First-principles data

When Sc at the Nb position (ScNb) in C15 Cr2Nb [Fd-3m] (1 in 8) is calculated with vdW-DF-cx, the mean density of states in a window of roughly ±0.4 eV centred on EF is 1.002 states/eV per atom.